DFT results

[anisotropic Eliashberg theory in PBEsol, with spin-orbit coupling] BiNb₆ (P4/nmm): superconducting transition temperature from anisotropic Eliashberg theory including spin-orbit coupling = 10.0 K
[anisotropic Eliashberg theory in PBEsol, with spin-orbit coupling] Ta₃Ti (R3m): superconducting transition temperature from anisotropic Eliashberg theory including spin-orbit coupling = 9.8 K